DFT results

formula  symmetry  case  theory  remark  result
trigonal Ba<sub>2</sub>SrC<sub>6</sub>F<sub>5</sub>  P3m1  -  r²SCAN, for the best-conducting or the mean polarisation  -  energy of the lowest plasmon for the best-conducting or the mean polarisation 2.20 eV
RuC  F-43m  -  G0W0@r²SCAN  -  calculated excess of the least direct gap over the band gap by G0W0, before the exciton 0.36 eV
hexagonal CuIn<sub>2</sub>AlO<sub>5</sub>  P-6m2  -  r²SCAN, of the electrons alone, at long wavelengths  -  birefringence 0.153; refractive index 2.068
trigonal GaGe<sub>2</sub>AsH<sub>2</sub>Cl<sub>2</sub>  P3m1  -  DFT-r2SCAN  -  calculated Kane energy of the transition across the least direct gap 11.76 eV
GeSe2  Fdd2  (111) surface  r²SCAN+rVV10  perhaps lowered by a distortion  surface energy 0.28 J/m2
Ca2CdBi2  Cmc21  -  r²SCAN+rVV10  -  formation energy -0.81 eV/atom
orthorhombic La<sub>5</sub>Ni<sub>2</sub>Al<sub>3</sub>  Cmcm  -  DFT-r2SCAN  -  spread of the superconducting gap over the Fermi surface in r2SCAN 17 %; coherence length without defects in r2SCAN 31 nm; London penetration depth without defects in r2SCAN 138 nm; product of λ and the phonons' mean square energy in r2SCAN 146 meV²; logarithmic mean energy of the phonons that couple in r2SCAN 9.4 meV
Fe3Al2Si3  P-1  -  DFT-HSE06  -  lattice thermal conductivity in its best direction at 300 K by the Boltzmann equation in HSE06 15.08 W/(m K)
tetragonal Ca<sub>8</sub>GeSb  P4mm  -  vdW-DF-cx  -  net magnetic moment 0.00 μB/atom
cubic IrSbTe  P2<sub>1</sub>3  -  DFT-r2SCAN  -  volume 22.3 Å³/atom
cubic K<sub>4</sub>PbGe<sub>3</sub>  P-43n  temperature: 300  DFT-r2SCAN  -  lattice thermal conductivity along c at 300 K by the Boltzmann equation in r2SCAN 0.28 W/(m K)
trigonal CdZnSeS  P3m1  -  r²SCAN+rVV10  -  shear modulus 21 GPa; Young's modulus 56 GPa